Relaxed structures from a DFT study of Ru substituting for Ti at the coincidence interface of C54 TiSi2(001) with bcc Ta(110)

They can include metastable forms and reference structures, such as a clean host or a free molecule. Learned potentials proposed many of the starting structures, and made any amorphous part.

A slab (RuSi72Ta60Ti35), relaxed in r2SCAN with the first 33 atoms held:
168
Lattice="7.1153 4.1324 0 -7.2 12.3972 0 0 0 33.49" pbc="T T F"
Ta 2.035 4.507 12.971
Ta -0.79 9.544 13.303
Ta -2.353 11.867 13.297
Ta -1.022 14.981 13.343
Ta 0.564 1.54 13.354
Ta 3.406 1.986 13.377
Ta -0.773 4.052 13.422
Ta 4.842 4.965 13.412
Ta -2.115 6.433 13.356
Ta 0.659 7.025 13.376
Ta 3.507 7.469 13.354
Ta -3.633 8.828 13.431
Ta 0.491 12.584 13.43
Ta 2.095 10.055 13.56
Ta -5.242 11.346 13.56
Si 4.44 3.232 15.46
Si -0.367 5.791 15.47
Si -2.848 10.268 15.456
Si -0.292 11.151 15.455
Si 2.057 1.671 15.593
Ti 2.036 4.512 15.587
Si -3.042 7.256 15.608
Si 2.013 7.353 15.588
Si -0.079 14.169 15.589
Si -0.278 2.968 15.663
Ti 6.833 4.409 15.73
Si 4.355 6.055 15.655
Ti -0.439 8.493 15.702
Ti 4.353 8.743 15.731
Ti -2.695 12.928 15.699
Ti 1.993 12.774 15.815
Si 1.973 9.988 16.05
Si -5.097 11.433 16.051
Ta 1.314 2.972 6.508
Ta 4.163 3.527 6.511
Ta -0.099 5.486 6.513
Ta 2.75 6.041 6.508
Ta 5.59 6.573 6.518
Ta -1.557 7.955 6.532
Ta 1.311 8.522 6.531
Ta 4.16 9.089 6.517
Ta -2.995 10.424 6.543
Ta -0.142 10.983 6.543
Ta 2.704 11.539 6.54
Ta -4.447 12.886 6.529
Ta -1.579 13.453 6.53
Ta 1.275 14.002 6.538
Ta -0.18 16.454 6.515
Ta 0.605 1.456 8.72
Ta -0.818 3.963 8.709
Ta 2.032 4.506 8.686
Ta 4.882 5.051 8.707
Ta -2.239 6.445 8.747
Ta 0.606 7.007 8.72
Ta 3.459 7.557 8.721
Ta -0.834 9.474 8.749
Ta -2.303 11.934 8.747
Ta -3.742 14.402 8.717
Ta -0.898 14.964 8.743
Ta -3.698 8.911 8.771
Ta 2.022 10.036 8.767
Ta -5.159 11.373 8.764
Ta 0.561 12.497 8.77
Ta 1.278 2.922 10.995
Ta 4.162 3.523 11.012
Ta 6.998 4.079 11.043
Ta -0.097 5.489 11.017
Ta 2.788 6.09 10.993
Ta 5.591 6.574 11.049
Ta -1.533 7.944 11.043
Ta 4.183 9.068 11.049
Ta -1.605 13.462 11.036
Ta 1.332 8.558 11.071
Ta -3.012 10.414 11.061
Ta -0.126 10.994 11.063
Ta 2.705 11.528 11.111
Ta -4.468 12.851 11.068
Ta 1.272 14.013 11.108
Si 3.286 3.849 17.746
Si 0.789 5.173 17.742
Ti 0.878 2.432 17.837
Si -1.466 3.812 17.817
Si 5.54 5.21 17.814
Ti -1.559 6.551 17.762
Ti 3.194 6.591 17.827
Si 0.837 7.952 17.809
Si -1.628 9.286 17.803
Si -1.505 12.135 17.797
Si -3.97 13.467 17.817
Ti -1.568 14.87 17.756
Si -3.902 7.974 17.905
Si 3.205 9.3 17.947
Ti 0.724 10.729 17.945
Si 0.77 13.456 17.899
Ti -3.854 10.698 17.955
Si -6.328 12.125 17.951
Si -1.507 7.951 19.939
Si -1.625 13.476 19.939
Si 0.827 1.083 20.021
Ti 3.229 2.469 19.966
Si 5.647 3.848 19.957
Si 0.891 3.863 19.966
Si -1.573 5.166 19.957
Si 3.175 5.165 19.951
Ti 0.845 6.557 19.953
Ti 5.593 6.576 19.988
Si 3.255 7.944 20.01
Si -3.965 9.306 20.036
Si 0.792 9.277 19.979
Ti -1.567 10.714 19.959
Ti 3.192 10.704 20.019
Si -3.917 12.141 20.007
Si 0.832 12.116 20.016
Ti 0.801 14.845 20.027
Si -0.302 1.77 22.137
Si 1.999 3.142 22.121
Ti -0.346 4.52 22.137
Ti 4.406 4.511 22.104
Si -2.668 5.882 22.12
Si 2.068 5.91 22.131
Si -0.389 7.22 22.097
Si 4.365 7.248 22.136
Ti -2.717 8.627 22.118
Ti 2.002 8.621 22.101
Si -5.079 10.042 22.117
Si -0.341 10.029 22.07
Si -2.79 11.392 22.116
Si 1.963 11.41 22.097
Ti -5.144 12.781 22.129
Ti -0.389 12.803 22.094
Si -2.739 14.179 22.103
Si -0.45 15.518 22.125
Si 4.429 5.883 24.25
Si -2.886 7.232 24.215
Ti -0.321 8.676 24.186
Si 2.121 10.057 24.174
Si -0.477 11.399 24.186
Ti 2.045 12.784 24.221
Si 2.077 1.77 24.257
Si -0.347 3.13 24.267
Si 4.376 3.121 24.252
Ti 2.007 4.537 24.331
Ti 6.825 4.473 24.3
Si -0.281 5.961 24.276
Si 1.981 7.297 24.294
Ti 4.368 8.627 24.341
Si -2.659 10.004 24.271
Si -5.104 11.363 24.261
Ti -2.736 12.79 24.276
Si -0.312 14.14 24.264
Ru 0.83 10.735 26.027
Si -1.883 6.266 26.161
Si 2.493 8.942 26.309
Ti 0.809 2.356 26.392
Si -1.468 3.546 26.371
Si 5.457 5.099 26.357
Ti 3.215 6.469 26.403
Ti 0.442 7.346 26.404
Ti -3.883 10.548 26.389
Si -6.139 11.947 26.385
Si -1.413 12.05 26.409
Si 0.763 13.292 26.412
Si -4.072 13.466 26.364
Ti -1.579 14.742 26.358
Si 3.275 3.712 26.476
Si -4.101 7.874 26.51
Si -1.389 9.535 26.46
Si 1.242 4.815 26.924

A slab (RuSi72Ta60Ti35), relaxed in r2SCAN with the first 33 atoms held:
168
Lattice="7.1153 4.1324 0 -7.2 12.3972 0 0 0 33.49" pbc="T T F"
Ta 2.035 4.507 12.971
Ta -0.79 9.544 13.303
Ta -2.353 11.867 13.297
Ta -1.022 14.981 13.343
Ta 0.564 1.54 13.354
Ta 3.406 1.986 13.377
Ta -0.773 4.052 13.422
Ta 4.842 4.965 13.412
Ta -2.115 6.433 13.356
Ta 0.659 7.025 13.376
Ta 3.507 7.469 13.354
Ta -3.633 8.828 13.431
Ta 0.491 12.584 13.43
Ta 2.095 10.055 13.56
Ta -5.242 11.346 13.56
Si 4.44 3.232 15.46
Si -0.367 5.791 15.47
Si -2.848 10.268 15.456
Si -0.292 11.151 15.455
Si 2.057 1.671 15.593
Ti 2.036 4.512 15.587
Si -3.042 7.256 15.608
Si 2.013 7.353 15.588
Si -0.079 14.169 15.589
Si -0.278 2.968 15.663
Ti 6.833 4.409 15.73
Si 4.355 6.055 15.655
Ti -0.439 8.493 15.702
Ti 4.353 8.743 15.731
Ti -2.695 12.928 15.699
Ti 1.993 12.774 15.815
Si 1.973 9.988 16.05
Si -5.097 11.433 16.051
Ru 2.004 10.048 4.855
Ta 4.145 9.094 6.414
Ta -0.12 10.984 6.438
Ta 1.327 2.971 6.501
Ta 4.165 3.528 6.511
Ta -0.069 5.476 6.489
Ta 2.807 6.008 6.489
Ta 5.621 6.566 6.489
Ta -1.546 7.956 6.511
Ta -3.02 10.434 6.523
Ta -4.458 12.891 6.524
Ta -1.608 13.466 6.499
Ta 1.211 14.036 6.519
Ta -0.18 16.461 6.514
Ta 1.314 8.492 6.564
Ta 2.71 11.579 6.582
Ta 0.604 1.463 8.723
Ta -0.83 3.969 8.682
Ta 2.031 4.502 8.683
Ta 4.885 5.052 8.704
Ta -2.244 6.444 8.732
Ta 0.592 6.969 8.748
Ta 3.46 7.554 8.702
Ta -0.823 9.477 8.733
Ta -2.287 11.933 8.717
Ta -3.739 14.402 8.72
Ta -0.898 14.969 8.74
Ta -3.678 8.95 8.803
Ta -5.157 11.381 8.762
Ta 0.565 12.505 8.757
Ta 2.024 10.037 8.851
Ta 1.283 2.921 10.998
Ta 4.167 3.522 11.012
Ta 6.996 4.082 11.042
Ta -0.107 5.478 11.017
Ta 2.784 6.09 10.987
Ta 5.59 6.578 11.041
Ta -1.534 7.945 11.037
Ta 4.173 9.071 11.042
Ta -1.603 13.465 11.027
Ta 1.327 8.546 11.077
Ta -3.009 10.424 11.06
Ta -0.115 10.994 11.054
Ta 2.711 11.54 11.12
Ta -4.473 12.856 11.07
Ta 1.275 14.017 11.105
Si 3.287 3.848 17.738
Si 0.788 5.181 17.744
Ti 0.881 2.432 17.827
Si -1.467 3.811 17.807
Si 5.545 5.211 17.803
Ti -1.562 6.552 17.754
Ti 3.197 6.595 17.827
Si 0.841 7.954 17.823
Si -1.627 9.286 17.805
Si -1.501 12.126 17.797
Si -3.967 13.466 17.815
Ti -1.568 14.864 17.75
Si -3.897 7.97 17.907
Si -6.332 12.124 17.947
Si 0.767 13.449 17.902
Si 3.199 9.299 17.953
Ti -3.854 10.692 17.953
Ti 0.729 10.72 17.965
Si 5.651 3.845 19.933
Si 0.896 3.861 19.944
Si -1.582 5.168 19.934
Si 3.176 5.168 19.936
Si -1.501 7.952 19.941
Si -1.6 13.467 19.941
Si 0.835 1.089 20.004
Ti 3.234 2.472 19.957
Ti 0.832 6.553 19.975
Ti 5.585 6.577 19.97
Si 3.232 7.947 20.022
Si -3.964 9.305 20.039
Si 0.774 9.271 20.032
Ti -1.549 10.704 19.967
Ti 3.178 10.706 20.024
Si -3.91 12.143 19.99
Si 0.838 12.129 20.04
Ti 0.824 14.847 20.024
Si -0.29 1.81 22.102
Si 2.003 3.151 22.132
Ti -0.354 4.514 22.092
Ti 4.424 4.522 22.073
Si -2.676 5.843 22.081
Si 2.062 5.855 22.125
Si -0.4 7.232 22.137
Si 4.36 7.236 22.125
Ti -2.72 8.613 22.115
Si -5.081 10.033 22.146
Si -2.766 11.395 22.079
Si 1.936 11.402 22.127
Ti -5.129 12.798 22.109
Ti -0.403 12.761 22.144
Si -2.739 14.182 22.066
Si -0.425 15.55 22.081
Ti 2.005 8.63 22.155
Si -0.331 10.043 22.182
Si -2.974 7.154 24.143
Si 4.403 3.125 24.203
Ti 6.845 4.53 24.218
Si -0.284 5.854 24.208
Si 4.456 5.857 24.237
Si -2.764 10.049 24.165
Si -5.146 11.421 24.25
Ti -2.719 12.795 24.196
Si -0.357 14.217 24.191
Si 2.127 1.782 24.27
Si -0.358 3.159 24.256
Si 1.978 7.16 24.263
Ti 4.261 8.61 24.331
Si 1.922 10.131 24.287
Ti 2.07 12.814 24.32
Ti 2.016 4.52 24.397
Ti -0.339 8.617 24.35
Si -0.219 11.425 24.416
Si -1.881 6.204 26.07
Si 2.042 8.687 26.145
Si -1.357 10.047 26.196
Si 5.606 5.155 26.336
Si -3.1 8.297 26.279
Ti -3.902 10.738 26.331
Si 0.732 13.717 26.282
Ti -1.509 14.885 26.337
Ti 0.828 2.394 26.385
Si -1.462 3.64 26.358
Si 3.493 3.722 26.425
Ti 3.298 6.464 26.397
Ti 0.556 6.673 26.413
Si -6.178 12.135 26.397
Si -3.882 13.461 26.376
Si -1.677 12.378 26.529
Si 1.645 4.645 27.316

A slab (RuSi72Ta60Ti35), relaxed in r2SCAN with the first 33 atoms held:
168
Lattice="7.1153 4.1324 0 -7.2 12.3972 0 0 0 33.49" pbc="T T F"
Ta 2.035 4.507 12.971
Ta -0.79 9.544 13.303
Ta -2.353 11.867 13.297
Ta -1.022 14.981 13.343
Ta 0.564 1.54 13.354
Ta 3.406 1.986 13.377
Ta -0.773 4.052 13.422
Ta 4.842 4.965 13.412
Ta -2.115 6.433 13.356
Ta 0.659 7.025 13.376
Ta 3.507 7.469 13.354
Ta -3.633 8.828 13.431
Ta 0.491 12.584 13.43
Ta 2.095 10.055 13.56
Ta -5.242 11.346 13.56
Si 4.44 3.232 15.46
Si -0.367 5.791 15.47
Si -2.848 10.268 15.456
Si -0.292 11.151 15.455
Si 2.057 1.671 15.593
Ti 2.036 4.512 15.587
Si -3.042 7.256 15.608
Si 2.013 7.353 15.588
Si -0.079 14.169 15.589
Si -0.278 2.968 15.663
Ti 6.833 4.409 15.73
Si 4.355 6.055 15.655
Ti -0.439 8.493 15.702
Ti 4.353 8.743 15.731
Ti -2.695 12.928 15.699
Ti 1.993 12.774 15.815
Si 1.973 9.988 16.05
Si -5.097 11.433 16.051
Ta 1.315 2.972 6.508
Ta 4.163 3.528 6.511
Ta -0.099 5.486 6.513
Ta 2.75 6.041 6.508
Ta 5.589 6.573 6.518
Ta -1.557 7.955 6.532
Ta 1.311 8.522 6.531
Ta 4.16 9.089 6.517
Ta -2.995 10.424 6.543
Ta -0.142 10.983 6.543
Ta 2.704 11.539 6.54
Ta -4.448 12.886 6.53
Ta -1.58 13.453 6.53
Ta 1.274 14.002 6.538
Ta -0.18 16.454 6.515
Ta 0.605 1.456 8.72
Ta -0.818 3.963 8.709
Ta 2.032 4.506 8.686
Ta 4.882 5.051 8.707
Ta -2.239 6.445 8.747
Ta 0.606 7.007 8.72
Ta 3.459 7.557 8.721
Ta -0.834 9.474 8.75
Ta -2.303 11.934 8.748
Ta -3.742 14.402 8.718
Ta -0.898 14.964 8.743
Ta -3.698 8.911 8.771
Ta 2.022 10.036 8.767
Ta -5.159 11.373 8.765
Ta 0.56 12.497 8.77
Ta 1.278 2.921 10.994
Ta 4.162 3.523 11.012
Ta 6.998 4.079 11.043
Ta -0.097 5.489 11.017
Ta 2.787 6.091 10.993
Ta 5.591 6.575 11.048
Ta -1.532 7.945 11.043
Ta 4.183 9.069 11.049
Ta -1.605 13.463 11.036
Ta 1.333 8.559 11.071
Ta -3.013 10.413 11.061
Ta -0.126 10.994 11.063
Ta 2.705 11.528 11.11
Ta -4.469 12.85 11.069
Ta 1.272 14.013 11.109
Si 3.283 3.834 17.733
Si 0.792 5.178 17.733
Ti 0.876 2.42 17.828
Si -1.469 3.808 17.794
Si 5.537 5.199 17.799
Ti -1.556 6.561 17.757
Ti 3.191 6.596 17.814
Si 0.836 7.967 17.81
Si -1.632 9.303 17.81
Si -1.501 12.129 17.815
Si -3.97 13.453 17.822
Ti -1.57 14.859 17.758
Si -3.894 7.985 17.914
Si 3.211 9.316 17.939
Si 0.766 13.45 17.913
Ti -3.859 10.698 17.968
Ti 0.729 10.733 17.956
Si -6.324 12.11 17.955
Si 5.673 3.837 19.936
Si 0.891 3.856 19.922
Si -1.582 5.169 19.928
Si 3.166 5.166 19.905
Ti 0.826 6.563 19.935
Ti 5.596 6.575 19.948
Si 0.834 1.074 20.015
Ti 3.238 2.462 19.964
Si -1.516 7.968 19.951
Si 3.219 7.961 19.978
Si 0.771 9.284 20
Ti -1.556 10.713 20.003
Ti 3.181 10.706 20.018
Si -3.899 12.141 20.025
Si -1.601 13.467 19.959
Ti 0.812 14.847 20.049
Si -3.964 9.306 20.064
Si 0.85 12.116 20.051
Ti 4.386 4.487 22.021
Si -0.357 1.76 22.12
Si 1.993 3.127 22.09
Ti -0.336 4.522 22.06
Si -2.622 5.949 22.086
Si 2.052 5.901 22.07
Si -0.401 7.242 22.12
Si 4.336 7.234 22.058
Ti 2.003 8.617 22.108
Si 1.979 11.366 22.139
Ti -5.15 12.787 22.148
Ti -0.373 12.788 22.142
Si -2.756 14.143 22.134
Ti -2.717 8.617 22.152
Si -5.075 10.05 22.165
Si -0.33 10.008 22.154
Si -2.764 11.416 22.165
Si -0.448 15.522 22.158
Si 4.364 5.789 24.038
Ru 4.366 8.667 24.074
Si 1.817 1.81 24.215
Si -0.562 3.142 24.216
Si 4.529 3.121 24.17
Ti 1.924 4.536 24.25
Si -0.375 5.883 24.2
Si -2.783 7.212 24.273
Si 2.121 7.187 24.262
Si -2.684 10.047 24.259
Si 2.129 10 24.251
Si -5.137 11.443 24.31
Si -0.328 11.395 24.266
Ti 2.08 12.765 24.28
Si -0.293 14.156 24.293
Ti 6.711 4.548 24.361
Ti -0.236 8.6 24.383
Ti -2.74 12.804 24.354
Si 3.156 2.417 26.05
Si -1.193 4.58 26.187
Si 2.556 8.569 26.242
Ti 4.372 6.53 26.294
Si -1.515 7.235 26.316
Si -1.48 9.696 26.339
Ti 0.667 2.759 26.356
Ti 0.886 6.285 26.354
Ti -3.894 10.696 26.394
Ti 1.003 10.759 26.366
Si -1.135 12.234 26.435
Ti -1.516 14.913 26.369
Si -6.125 12.123 26.507
Si 0.928 13.547 26.455
Si -3.94 8.011 26.574
Si 2.601 4.545 26.886
Si 6.269 4.927 27.133
Si -3.161 12.977 27.265

A slab (RuSi72Ta60Ti35), relaxed in r2SCAN with the first 33 atoms held:
168
Lattice="7.1153 4.1324 0 -7.2 12.3972 0 0 0 33.49" pbc="T T F"
Ta 2.035 4.507 12.971
Ta -0.79 9.544 13.303
Ta -2.353 11.867 13.297
Ta -1.022 14.981 13.343
Ta 0.564 1.54 13.354
Ta 3.406 1.986 13.377
Ta -0.773 4.052 13.422
Ta 4.842 4.965 13.412
Ta -2.115 6.433 13.356
Ta 0.659 7.025 13.376
Ta 3.507 7.469 13.354
Ta -3.633 8.828 13.431
Ta 0.491 12.584 13.43
Ta 2.095 10.055 13.56
Ta -5.242 11.346 13.56
Si 4.44 3.232 15.46
Si -0.367 5.791 15.47
Si -2.848 10.268 15.456
Si -0.292 11.151 15.455
Si 2.057 1.671 15.593
Ti 2.036 4.512 15.587
Si -3.042 7.256 15.608
Si 2.013 7.353 15.588
Si -0.079 14.169 15.589
Si -0.278 2.968 15.663
Ti 6.833 4.409 15.73
Si 4.355 6.055 15.655
Ti -0.439 8.493 15.702
Ti 4.353 8.743 15.731
Ti -2.695 12.928 15.699
Ti 1.993 12.774 15.815
Si 1.973 9.988 16.05
Si -5.097 11.433 16.051
Ta 1.315 2.972 6.508
Ta 4.163 3.528 6.511
Ta -0.099 5.486 6.514
Ta 2.75 6.041 6.508
Ta 5.59 6.573 6.518
Ta -1.556 7.955 6.533
Ta 1.311 8.523 6.532
Ta 4.16 9.089 6.517
Ta -2.995 10.424 6.543
Ta -0.142 10.984 6.544
Ta 2.704 11.539 6.54
Ta -4.447 12.887 6.53
Ta -1.579 13.453 6.53
Ta 1.275 14.002 6.538
Ta -0.18 16.454 6.515
Ta 0.606 1.456 8.72
Ta -0.818 3.963 8.71
Ta 2.033 4.507 8.687
Ta 4.882 5.051 8.708
Ta -2.239 6.445 8.747
Ta 0.606 7.007 8.721
Ta 3.459 7.557 8.721
Ta -0.834 9.474 8.75
Ta -2.303 11.934 8.748
Ta -3.742 14.402 8.718
Ta -0.898 14.964 8.743
Ta -3.698 8.911 8.771
Ta 2.022 10.036 8.767
Ta -5.159 11.373 8.764
Ta 0.561 12.497 8.771
Ta 1.278 2.923 10.995
Ta 4.162 3.523 11.012
Ta 6.998 4.079 11.043
Ta -0.098 5.489 11.017
Ta 2.788 6.091 10.993
Ta 5.591 6.574 11.049
Ta -1.533 7.944 11.043
Ta 4.183 9.068 11.049
Ta -1.605 13.463 11.036
Ta 1.332 8.558 11.071
Ta -3.013 10.414 11.061
Ta -0.126 10.994 11.063
Ta 2.705 11.528 11.11
Ta -4.468 12.851 11.069
Ta 1.272 14.013 11.108
Si 3.283 3.847 17.746
Si 0.789 5.172 17.742
Ti 0.877 2.432 17.842
Si -1.467 3.81 17.812
Si 5.54 5.207 17.81
Ti -1.557 6.551 17.756
Ti 3.195 6.592 17.824
Si 0.841 7.953 17.803
Si -1.629 9.295 17.786
Si -1.501 12.135 17.797
Si -3.971 13.466 17.819
Ti -1.571 14.867 17.76
Si -3.902 7.969 17.904
Si 3.207 9.304 17.947
Si 0.765 13.453 17.902
Ti -3.858 10.697 17.954
Ti 0.727 10.73 17.95
Si -6.33 12.122 17.954
Si 3.168 5.167 19.941
Ti 0.848 6.566 19.948
Si -1.511 7.958 19.918
Si -1.617 13.464 19.947
Si 0.828 1.083 20.024
Ti 3.229 2.467 19.967
Si 5.646 3.842 19.953
Si 0.884 3.869 19.972
Si -1.563 5.169 19.961
Ti 5.593 6.572 19.978
Si 3.258 7.944 19.997
Si -3.975 9.305 20.028
Si 0.791 9.269 19.978
Ti -1.573 10.707 19.951
Ti 3.187 10.704 20.021
Si -3.914 12.137 20.007
Si 0.842 12.117 20.035
Ti 0.807 14.84 20.034
Si -0.306 1.774 22.138
Si 1.994 3.137 22.122
Ti 4.396 4.504 22.091
Si -2.655 5.899 22.098
Si 2.048 5.925 22.124
Si -0.418 7.226 22.075
Si 4.374 7.241 22.111
Ti -2.725 8.615 22.084
Ti 2.03 8.656 22.09
Si -5.08 10.007 22.145
Si -0.305 10.078 22.059
Si -2.776 11.37 22.114
Si 1.958 11.379 22.139
Ti -5.145 12.764 22.13
Ti -0.394 12.774 22.121
Si -2.745 14.167 22.104
Si -0.451 15.523 22.115
Ti -0.342 4.551 22.164
Ru -0.392 8.686 24.041
Si 4.355 3.129 24.238
Si 4.407 5.888 24.218
Si -2.741 7.237 24.233
Si -2.638 9.972 24.219
Si 2.066 10.018 24.244
Si -0.328 11.378 24.226
Si -0.331 14.165 24.235
Si 2.053 1.765 24.251
Si -0.39 3.125 24.28
Ti 1.971 4.543 24.31
Ti 6.818 4.469 24.294
Si -0.357 6.026 24.29
Si 1.981 7.319 24.256
Ti 4.37 8.625 24.296
Si -5.1 11.361 24.265
Ti 2.077 12.749 24.321
Ti -2.73 12.774 24.283
Si 5.423 5.087 26.319
Si -1.829 6.064 26.277
Si 2.675 8.906 26.344
Si -1.367 9.288 26.332
Ti -3.785 10.586 26.31
Si -1.439 11.893 26.323
Ti -1.611 14.788 26.319
Ti 0.769 2.335 26.381
Si -1.548 3.554 26.402
Si 3.229 3.712 26.445
Ti 3.164 6.425 26.357
Ti 0.481 7.335 26.381
Si -3.652 7.864 26.442
Ti 0.905 10.74 26.366
Si -6.095 11.937 26.404
Si -4.074 13.507 26.362
Si 0.659 13.489 26.366
Si 1.191 4.799 26.928

A slab (RuSi72Ta60Ti35), relaxed in r2SCAN with the first 33 atoms held:
168
Lattice="7.1153 4.1324 0 -7.2 12.3972 0 0 0 33.49" pbc="T T F"
Ta 2.035 4.507 12.971
Ta -0.79 9.544 13.303
Ta -2.353 11.867 13.297
Ta -1.022 14.981 13.343
Ta 0.564 1.54 13.354
Ta 3.406 1.986 13.377
Ta -0.773 4.052 13.422
Ta 4.842 4.965 13.412
Ta -2.115 6.433 13.356
Ta 0.659 7.025 13.376
Ta 3.507 7.469 13.354
Ta -3.633 8.828 13.431
Ta 0.491 12.584 13.43
Ta 2.095 10.055 13.56
Ta -5.242 11.346 13.56
Si 4.44 3.232 15.46
Si -0.367 5.791 15.47
Si -2.848 10.268 15.456
Si -0.292 11.151 15.455
Si 2.057 1.671 15.593
Ti 2.036 4.512 15.587
Si -3.042 7.256 15.608
Si 2.013 7.353 15.588
Si -0.079 14.169 15.589
Si -0.278 2.968 15.663
Ti 6.833 4.409 15.73
Si 4.355 6.055 15.655
Ti -0.439 8.493 15.702
Ti 4.353 8.743 15.731
Ti -2.695 12.928 15.699
Ti 1.993 12.774 15.815
Si 1.973 9.988 16.05
Si -5.097 11.433 16.051
Ta 1.315 2.973 6.508
Ta 4.163 3.527 6.512
Ta -0.099 5.486 6.513
Ta 2.75 6.041 6.508
Ta 5.59 6.573 6.518
Ta -1.557 7.955 6.532
Ta 1.312 8.522 6.531
Ta 4.16 9.089 6.517
Ta -2.995 10.424 6.543
Ta -0.142 10.983 6.543
Ta 2.704 11.54 6.54
Ta -4.447 12.886 6.529
Ta -1.579 13.453 6.53
Ta 1.274 14.002 6.538
Ta -0.18 16.454 6.515
Ta 0.605 1.456 8.72
Ta -0.817 3.963 8.709
Ta 2.032 4.506 8.686
Ta 4.882 5.051 8.707
Ta -2.239 6.445 8.747
Ta 0.606 7.007 8.72
Ta 3.459 7.557 8.721
Ta -0.834 9.474 8.749
Ta -2.303 11.934 8.747
Ta -3.742 14.402 8.718
Ta -0.898 14.964 8.743
Ta -3.698 8.911 8.771
Ta 2.022 10.036 8.767
Ta -5.159 11.373 8.764
Ta 0.561 12.497 8.77
Ta 1.278 2.922 10.995
Ta 4.162 3.523 11.012
Ta 6.998 4.079 11.044
Ta -0.097 5.489 11.017
Ta 2.787 6.09 10.993
Ta 5.591 6.574 11.049
Ta -1.532 7.944 11.043
Ta 4.183 9.068 11.049
Ta -1.605 13.462 11.037
Ta 1.333 8.558 11.071
Ta -3.012 10.413 11.061
Ta -0.126 10.993 11.063
Ta 2.705 11.528 11.111
Ta -4.468 12.851 11.069
Ta 1.272 14.013 11.108
Si 3.286 3.855 17.745
Si 0.789 5.18 17.749
Ti -1.569 14.869 17.746
Ti 0.879 2.437 17.828
Si -1.464 3.818 17.818
Si 5.541 5.218 17.806
Ti -1.559 6.55 17.768
Ti 3.195 6.595 17.837
Si 0.839 7.952 17.822
Si -1.626 9.28 17.817
Si -1.5 12.12 17.784
Si -3.97 13.469 17.806
Si -3.901 7.964 17.903
Si -6.334 12.124 17.943
Si 0.769 13.45 17.892
Si 3.2 9.296 17.953
Ti -3.855 10.692 17.952
Ti 0.726 10.719 17.95
Si 5.64 3.851 19.942
Si -1.619 13.464 19.912
Si 0.819 1.086 19.994
Ti 3.217 2.465 19.953
Si 0.891 3.866 19.957
Si -1.58 5.17 19.966
Si 3.171 5.163 19.957
Ti 0.837 6.559 19.978
Ti 5.585 6.582 19.983
Si 3.244 7.949 20.03
Si -1.499 7.951 19.957
Si -3.963 9.298 20.032
Si 0.787 9.274 20.007
Ti -1.558 10.713 19.971
Ti 3.194 10.702 20.026
Si -3.913 12.148 19.988
Si 0.843 12.115 20.009
Ti 0.807 14.843 20.006
Si -0.299 1.796 22.099
Si 2.026 3.149 22.128
Ti -0.338 4.523 22.133
Ti 4.426 4.508 22.102
Si -2.67 5.886 22.147
Si 2.07 5.9 22.15
Ti -2.731 8.643 22.125
Ti 2.003 8.634 22.148
Si -0.364 10.015 22.127
Si -5.068 10.05 22.113
Si -2.815 11.349 22.114
Si 1.943 11.39 22.091
Ti -5.153 12.773 22.092
Ti -0.395 12.8 22.072
Si -2.708 14.211 22.059
Si -0.458 15.504 22.08
Si -0.391 7.229 22.156
Si 4.368 7.256 22.162
Ru -2.78 12.822 24.073
Si 2.134 1.752 24.229
Si 4.438 3.118 24.216
Ti 6.874 4.493 24.207
Si -2.991 7.259 24.199
Si 2.008 10.096 24.241
Si -0.419 11.422 24.189
Ti 1.932 12.768 24.221
Si -0.322 14.177 24.218
Si -0.265 3.12 24.263
Si -0.277 5.876 24.282
Si 4.497 5.875 24.251
Si 1.996 7.247 24.295
Ti -0.331 8.664 24.322
Si -2.777 9.96 24.277
Si -5.144 11.38 24.251
Ti 2.059 4.526 24.376
Ti 4.353 8.628 24.387
Si -1.862 6.527 26.073
Si 2.335 8.841 26.278
Ti 0.677 10.797 26.336
Si -1.695 12.134 26.255
Si -3.779 13.375 26.316
Ti -1.519 14.786 26.334
Ti 0.946 2.268 26.374
Si -1.372 3.393 26.379
Si 5.693 5.028 26.419
Ti 3.328 6.47 26.388
Ti 0.587 6.91 26.418
Si -1.657 9.536 26.414
Ti -3.949 10.694 26.415
Si -6.298 11.971 26.375
Si 0.806 13.515 26.412
Si 3.495 3.721 26.457
Si -4.209 8.085 26.562
Si 1.514 4.665 27.113
